Simulation summary

PET-OMat-S (machine-learned potential) predicts that Y$_{3}$Sc$_{2}$AlN$_{6}$ (space group P3m1) has a formation energy per atom of -1.64 eV atom⁻¹. vdW-DF-C09 predicts that ordered ZnS$_{0.8}$Se$_{0.2}$ (space group R3m) has a formation energy per atom of -0.84 eV atom⁻¹. PBEsol predicts that Ga$_{2}$GeSiO$_{7}$ (space group Cm) has a formation energy per atom of -2.07 eV atom⁻¹. PBEsol gives InGa$_{2}$Al$_{2}$As$_{5}$ (space group R3m) a formation energy per atom of -0.32 eV atom⁻¹. rev-vdW-DF2 gives As1 Br1 In2 (space group #187) a formation energy per atom of -0.23 eV atom⁻¹. PBE+U gives CsFeCrF$_{6}$ (space group Imma) a formation energy per atom of -2.98 eV atom⁻¹. r2SCAN predicts that ZrMoCSi (space group R3m) has a formation energy per atom of -0.42 eV atom⁻¹. PBEsol predicts that Si$_{5}$C$_{3}$Ge$_{2}$ (space group R3m) has a formation energy per atom of 0.81 eV atom⁻¹. PBEsol predicts that ZrGeSi$_{2}$O$_{8}$ (space group Pm) (remark: doubtful: it includes the strain energy of another functional's geometry) has a formation energy per atom of -2.58 eV atom⁻¹. MACE-MPA-0 (machine-learned potential) gives AgInSn (space group I4mm) a formation energy per atom of 0.02 eV atom⁻¹. PBEsol gives SnCuO$_{2}$ (space group P4mm) (remark: doubtful: it includes the strain energy of another functional's geometry) a formation energy per atom of -0.84 eV atom⁻¹. rev-vdW-DF2 predicts that GeSSe (space group P3m1) has a formation energy per atom of -0.21 eV atom⁻¹. PBE predicts that BaZrIr$_{6}$Si$_{4}$ (space group P6/mmm) (remark: doubtful: it includes the strain energy of another functional's geometry) has a formation energy per atom of -0.59 eV atom⁻¹. r2SCAN gives K$_{4}$HF$_{3}$ (space group P4/mmm) (remark: doubtful: it includes the strain energy of another functional's geometry) a formation energy per atom of -2.26 eV atom⁻¹. rev-vdW-DF2 gives Zn3GeO4 (space group Cm) a formation energy per atom of -1.23 eV atom⁻¹. vdW-DF-C09 predicts that Sn5STe4 (space group I4/mmm) has a formation energy per atom of -0.39 eV atom⁻¹.